Q: What does hybrid DFT (HSE06) give for a substitutional vanadium impurity at the Si site in β-silicon carbide (ground-state configuration in each charge state) (remark: not checked against measurements)?
A: The transition level above the valence band top at a hydrostatic volume change of -1.5% (0/-1) is 2.146 eV, the transition level above the valence band top at a hydrostatic volume change of +1.5% (0/-1) is 2.034 eV, the transition level above the valence band top at +2% biaxial strain in the (001) plane in the most favourable orientation (0/-1) is 1.878 eV, the transition level above the valence band top at -1% strain under uniaxial stress along [110] in the most favourable orientation (0/-1) is 2.062 eV and the transition level above the valence band top at +1% strain under uniaxial stress along [110] in the most favourable orientation (0/-1) is 2.032 eV.

Task: estimate the optB88-vdW//rev-vdW-DF2 result for the surface step AlH(CH₃)₂* + CuCl* → AlH(CH₃)₂Cl* + Cu* on the Al/Cu-terminated (101) surface of θ-CuAl₂ (remark: the same calculation in rev-vdW-DF2 missed its lab check; further bonds break past the saddle).
Answer: activation barrier from the separately adsorbed reactants 0.13 eV

Task: estimate the ωB97M-V//ωB97X-D3(BJ) result for the gas-phase ligand exchange IrCl(CO)3 + SiH2Cl2 → IrH(CO)3 + SiHCl3 (remark: not checked against measurements).
Answer: transition-state enthalpy at 298 K (relative to the separated reactants, singlet path, step 1 of 2) 15.1 kJ/mol

Q: What does r²SCAN on r²SCAN+rVV10 geometries give for an O atom (in CH5O3Si; bonded to H and O; accepting an H bond from O, donating an H bond to O) of the adsorbed product of the step O-SiH2Me* + O3 → O-SiHMe(OOOH)* (earlier: SiH3Me binds at O-H and loses H as H2) on α-cristobalite SiO₂ (101) with silanol number αOH = 4.9 nm⁻² (single silanols) (adsorbed at a surface density of 0.61 × 10¹⁴ per cm²) (remark: the product may have lower forms)?
A: The Bader charge of O (ground state) is -0.63 e.

Q: What does ωB97M-V/SMD//B3LYP-D4 give for Ge-H bond oxidation by H₂O₂ with HF in aqueous solution, GeH₂(GeH₃)-H cluster model of germanium (3 extra waters included explicitly, relative to the preassociated etchant at 1 M, single-step oxidation path) (remark: this method missed its lab check; probably too high, as this functional overestimates saddles with a long O-O bond)?
A: The Gibbs energy of the transition state relative to the separated reactants (Ge-O forms, H-O forms, Ge-H breaks, O-O breaks and H transfer, 25 °C) is 152.0 kJ/mol.

Q: What does r²SCAN on HSE06 geometries give for the Be-H pair (Be_Ga–Hᵢ) in monoclinic gallium oxide (net charge +1, electron spin 1/2, host Ga site with 4 bonds to O averaging 1.84 Å, symmetry close to C1)?
A: The net spin on all the Be atoms is -0.01 electrons, the net spin on all the Ga atoms is -0.02 electrons, the net spin on all the H atoms is 0.00 electrons and the net spin on all the O atoms is 1.03 electrons.

Q: What does r²SCAN+rVV10 give for the clean monoclinic WO₃(001) surface after O-to-S exchange at 2.8 sites per nm² (cell area 1.08 nm²)?
A: The number of broken back bonds in the cell is 0.

Q: What does r²SCAN on r²SCAN+rVV10 geometries give for an O atom (in ClOS; bonded to S, and to Zr of the surface) of reacted SOCl2 (split into ClOS (on O and Zr) and Cl (on Zr)) on clean m-ZrO₂(1̄11) (adsorbed at a surface density of 0.75 × 10¹⁴ per cm²) (remark: other products may be lower)?
A: The Bader charge of O (ground state) is -1.26 e, the Bader charge of O (with the core hole, counting its charge) is -0.76 e and the adsorbate's gain of Bader electrons with the core hole (which overstates the charge transfer) is 0.31.

Q: What does r²SCAN+rVV10 give for the etch step (*GeH)(*Si)2Si(OH) + HF(g) → (*Si)2SiF(OH) + *GeH2 (HF breaking the Si-Ge dimer bond) on Si₀.₅Ge₀.₅(100) surface whose Si–Ge dimers bear OH on the Si end and H on the Ge end, on alternate sides of the row (Si site with starting neighbours O 1.66 Å, Si 2.35 Å, Si 2.37 Å, Ge 2.47 Å, cell area 1.22 nm²) (remark: one random arrangement of the alloy)?
A: The Si-F distance at the transition state (a bond that the reaction forms) is 2.22 Å, the Ge-H distance at the transition state (a bond that the reaction forms) is 2.06 Å, the F-H distance at the transition state (a bond that the reaction breaks) is 1.00 Å, the Si-Ge distance at the transition state (a bond that the reaction breaks) is 3.20 Å and the lower bound on the transition state's imaginary frequency is 227 cm-1.

Q: What does LAK on r²SCAN geometries give for an O atom (bonded to 3 In; 2.74 Å from the defect) at an O vacancy holding one H (charge -1; as H on metal; the missing O was bonded to 2 In and 2 Zn; nearest metals Zn at 1.7 Å, In at 1.9 Å, Zn at 2.2 Å, In at 2.4 Å and Zn at 3.3 Å) in amorphous mixed oxide of indium, gallium and zinc in the atomic proportions 3:1:1 (remark: such values missed their lab check; a learned potential made the glass; it may ionize in a larger cell; metals trap two of the electrons, and in HSE06 such forms are almost never as stable as charge +1)?
A: The quadrupole coupling C_Q of ¹⁷O is 4.54 MHz.

Task: estimate the ωB97M-V/C-PCM//B3LYP-D4 result for the aqueous cleavage of the Si-Ge bond of Si(SiH3)2(OH)-GeH3 (a cluster model of SiGe) by F⁻ (3 further explicit waters, etchant at 1 mol/L, associative path) (remark: this method missed its lab check; no saddle was found, so a constrained structure stands in for it).
Answer: Gibbs energy of the second transition state relative to the separated reactants (Si-Ge breaks, 25 °C) 17.7 kJ/mol

Task: estimate the r²SCAN ΔSCF on r²SCAN+rVV10 geometries result for a Hf atom (in C12H33HfN4; bonded to 4 N, and to 2 O of the surface) of reacted Hf(NEtMe)4 (turned into C12H33HfN4 (with H from the slab, on Hf and O)) on hydroxylated monoclinic HfO2(-111), with 2.3 terminal OH, 2.3 bridging OH and 2.3 H2O per nm² (coverage 0.76 per nm²) (remark: its lab check passed, but had no case like this; its calibration, in a metal, may not carry over; other products may be lower; less sure for a transition metal in a compound).
Answer: core-level Hf 4f7/2 binding energy (from the vacuum level of the adsorbate-free surface, calibrated to one measured line) 20.73 eV